Formula; Symmetry; Case; Method; Remark; Result
orthorhombic barium orthosilicate; -; substitutional Ni impurity at the Si site, growth conditions most conducive to defect formation; r2SCAN with HSE06 band edges; -; formation energy E_f of the defect with charge -4 for a Fermi level at the top of the valence band 18.54 eV
orthorhombic LaPS; Pnma; substitutional Br impurity at the S site, 4c site (0.01, 0.25, 0.31), most favorable growth conditions for this defect; r2SCAN with HSE06 band edges; further charges may be stable; formation energy E_f of the defect with charge +1 for a Fermi level at the top of the valence band -0.57 eV